First-principles data

GGA-PBEsol predicts that In2GaSb3 [I-4m2] (remark: doubtful) has an elastic tensor component C44 of 28.56 GPa, a polycrystalline Poisson's ratio ν (Hill average) of 0.295, an empirical Vickers hardness estimate of 3.242 GPa, a polycrystalline P-wave velocity of 3.616 km s⁻¹, a polycrystalline transverse sound velocity of 1.950 km s⁻¹ and a Θ_D (elastic) of 202.9 K.
GFN1-xTB (tight binding) gives monoclinic ordered Sn0.5Ge0.5Si2N4 [#6] (+0.5% biaxial strain in the (001) plane) a volume of 11.9 Å3/atom.